Calculated properties

Al9Ni2Sr (P6/mmm, #191), neutral V_Ni center, 24-atom simulation cell, with respect to the elemental phases / PET-OMat-S (machine-learned potential) / E_f 2.13 eV
NbTi5C2As2 (Amm2, #38) / mBEEF (remark: doubtful: it includes the strain energy of another functional's geometry) / mixing energy relative to Nb3CAs and Ti3CAs in the Cmcm structure -8.678 meV atom⁻¹
Cd3BPO7 (Cm, #8) / r²SCAN (remark: doubtful) / hole conductivity effective mass (directional harmonic mean) 1.899 m₀
Cu2Ba3Si4 (C2/m, #12), (001) facet, 8.7-Å-thick slab / HISS+SOC / vacuum work function 3.04 eV
Y2ScIn3Se6 (C2/m), Pb substituting for In (site 2 of 2), 1 in 12 / SevenNet-0 (machine-learned potential) / substitution energy E_sub 0.04 eV
BiCu3O4 (Pm-3n, #223) / PBEsol+DMFT / largest long-lived d-shell local moment in the paramagnetic state 0.182 μ_B / maximum short-time (τ = 0) d-shell moment 0.659 μ_B
ZnAuPdNi (Pmmm, #47) / HSE06 (remark: doubtful: the cell isn't fully relaxed) / isotropic Poisson ratio (VRH) 0.323 / longitudinal wave speed cL in a polycrystal 4.219 km/s / transverse elastic wave velocity in the polycrystal 2.159 km/s / elastic Debye temperature θD 294.7 K
AgAlSnSe4 (Imma), Hg substituting for Al, 1 in 4 / r²SCAN / a 7.743 Å / cell length b 7.946 Å / unit-cell edge length c 11.21 Å / mean dopant-site bond length (CN = 6) 2.804 Å / ΔV/V (per-atom volumes) 2.100 %
Mg2La3Au3Sn (Amm2) / PBEsol / volume 24.4 Å3/atom
Co2TiSc (P4/mmm, #123), (110) facet, 6.3-Å-thick slab / rMS-RPBEl (remark: doubtful) / magnetization M 0.18 μB per atom
CoRu3 (P6_3/mmc, #194), (10-10) facet, 4.6-Å-thick slab / vdW-DF3-opt1 / vacuum work function 5.16 eV
SiC (silicon carbide) (Amm2, #38), (010) facet, 15.7-Å-thick slab / PBEsol (remark: doubtful) / vacuum work function 4.36 eV; vs observed: SiC (phase not stated): work function 3.5 eV (effective Richardson value, thermionic emission)
Y3Sc2Al3O12 (yttrium scandium aluminum garnet) (Ia-3d, #230), neutral Y_Sc center, 80-atom simulation cell, with respect to the elemental phases / PBEsol / E_f 0.62 eV
Cu2La2O5 (Pbam, #55) / r2SCAN-L / near-Fermi-level density of states (DOS, window half-width ≈ 0.4 eV) 0.250 states/eV per atom
MoCa2N3 (P-1, #2), (001) facet, 11.8-Å-thick slab / MACE-MPA-0+D3(BJ) (machine-learned potential) / specific surface energy 1.09 J/m²
Zr3NbN4 (R-3m), (11-20) surface, 6.4 Å film / HISS / calculated band gap Eg 0.00 eV
NbYSi (P4/nmm, #129), (001) facet, 15.4-Å-thick slab / HSE06 (remark: doubtful: it includes the strain energy of another functional's geometry) / specific surface energy 0.87 J/m²
Hf15Te10Br2 (Cm), far pair / PET-OMat-S (machine-learned potential) / energy of the pair relative to the two isolated defects -0.045 eV
GaFeV2 (Ama2, #40) / PET-OMat-S (machine-learned potential) (remark: without LO-TO splitting) / highest phonon wavenumber at q = 0 (without LO–TO splitting) 300 cm⁻¹
InRu4Sc5 (P4/mmm, #123) / optB88-vdW (remark: doubtful: it includes the strain energy of another functional's geometry) / heat of formation -0.63 eV atom⁻¹
WMoTiO9 (P4mm, #99) / HSE06 / near-Fermi-level density of states (DOS, window half-width ≈ 0.4 eV) 0.148 states/eV per atom / electron spin polarization in an energy window around EF -92.91 % / maximum spin magnetic moment on a single atom 0.678 μ_B
LaAg2Al2 (I4/mmm), In substituting for Ag, 25% In / LDA / near-Fermi-level density of states (DOS, window half-width ≈ 0.4 eV) 0.481 states/eV per atom
PdCo4 (R-3m, #166) / PBEsol / near-Fermi-level density of states (DOS, window half-width ≈ 0.2 eV) 0.951 states/eV per atom / electron spin polarization in an energy window around EF -65.34 % / maximum spin magnetic moment on a single atom 1.777 μ_B
Hf4ZnGa (P4/mcc), (101) surface, 6.1 Å film / PBEsol / calculated band gap Eg 0.00 eV
Al8CoHf2 (P4/mmm, #123), neutral V_Al center (site 1 of 3), cell size N_atoms = 33 / PBEsol / near-Fermi-level density of states (DOS, window half-width ≈ 0.4 eV) 0.356 states/eV per atom
full-Heusler Pd2MgSb, Bi_Sb center, site fraction 1/8 / PBEsol / near-Fermi-level density of states (DOS, window half-width ≈ 0.4 eV) 0.323 states/eV per atom
ZnAu2PtSc4 (R-3m, #166), Ni_Pt center, site fraction 1/4 / PBEsol / substitution energy E_sub 1.65 eV
NpAs2 (neptunium diarsenide) (P4/nmm, #129), neutral Np_i center, cell size N_atoms = 24 / LDA / near-Fermi-level density of states (DOS, window half-width ≈ 0.4 eV) 1.968 states/eV per atom / electron spin polarization in an energy window around EF 57.59 % / maximum spin magnetic moment on a single atom 3.063 μ_B
Rh3Se8 (R-3), Ni substituting for Rh, 1 in 9 / r²SCAN / near-Fermi-level density of states (DOS, window half-width ≈ 0.4 eV) 0.259 states/eV per atom / electron spin polarization in an energy window around EF -8.57 % / total magnetic moment per cell 1.674 μ_B / maximum spin magnetic moment on a single atom 1.121 μ_B
TiBaH4 (R-3m, #166), neutral V_H center (9-fold site), 42-atom simulation cell, with respect to the elemental phases / r2SCAN+SOC (remark: doubtful: the cells may differ in a second way, such as a distortion that only some of them made, so their differences needn't come from the stated change) / E_f -0.74 eV
Ca2Rh2In7Sn (P1), close pair / r²SCAN / near-Fermi-level density of states (DOS, window half-width ≈ 0.4 eV) 0.239 states/eV per atom
MoTa2O6 (C2/m, #12) / LDA / calculated band gap Eg 0.00 eV